At the r2SCAN ΔSCF on r2SCAN+rVV10 geometries level, a surface Ti atom (bonded to H and 8 Si; level with the adsorbate-free surface's top heavy atom) beside reacted SiHMe3 (split into C3H9Si (on Si and Ti) and H (on Si and Ti)) on TiSi2(001) (Strukturbericht C54, clean surface) (coverage 0.64 per nm²) (remark: its lab check passed, but had no case like this; the thin slab distorts; the surface is metastable, as it has a lower form; other products may be lower) shows a ΔBE(Ti 2p3/2) vs. the substrate peak of 0.48 eV, an initial-state component of the Ti 2p3/2 binding energy shift with respect to the substrate line of 0.81 eV and a final-state contribution to the Ti 2p3/2 core-level shift relative to the substrate peak of -0.33 eV.
At the r2SCAN ΔSCF on r2SCAN+rVV10 geometries level, a surface Ti atom (bonded to 5 N, and to N of the adsorbate; 0.1 Å below the adsorbate-free surface's top heavy atom) beside intact adsorbed SiMe3(NMe2) on clean (100)-oriented TiN surface (coverage 0.86 per nm²) (remark: its lab check passed, but had no case like this) shows a ΔBE(Ti 2p3/2) vs. the substrate peak of 0.17 eV, an initial-state component of the Ti 2p3/2 binding energy shift with respect to the substrate line of 0.27 eV and a final-state contribution to the Ti 2p3/2 core-level shift relative to the substrate peak of -0.10 eV.